compound & case & theory & length of the newly formed Si-C bond in the product [Å] & length of the newly formed Si-H bond in the product [Å] \\
\hline
step-and-terrace 4H-SiC(0001) surface, H-covered, with a step height of one bilayer & reaction SiH2(g) + H* → SiH3* (insertion in a surface bond) at a surface C atom at a step's edge, slab model with a 2.62 nm² lateral cell & r2SCAN+rVV10 & 1.91 & 1.47 \\